DFT results

Q: What does PBEsol give for a Zn_In center (site 3 of 4) in In4GaAl2P7 (#160) (x_Zn = 8.33%)?
A: The lattice constant a is 4.000 Å, the lattice constant c is 69.16 Å, the mean distance from the doped site to its 4 nearest neighbours is 2.355 Å and the change in volume per atom is -1.440 %.

Q: What does PBEsol give for an ultrathin sheet of YCI?
A: The lattice constant a is 3.835 Å, the lattice constant b is 7.174 Å and the height between the outermost atoms is 6.908 Å.

Q: What does PBEsol give for a Hg_Ga center in Ga2AlAs3 (#44) (1 in every 10 substituted)?
A: The lattice constant a is 4.040 Å, the lattice constant b is 12.07 Å, the lattice constant c is 5.727 Å, the mean distance from the doped site to its 4 nearest neighbours is 2.594 Å and the change in volume per atom is 1.162 %.

Task: estimate the PBE+D3(BJ) result for a Cl_S center (site 3 of 4) in Mo4S4SeTe3 (#156) (x_Cl = 25%).
Answer: lattice constant a 3.290 Å, lattice constant c 25.82 Å, mean distance from the doped site to its 3 nearest neighbours 2.557 Å and change in volume per atom 0.973 %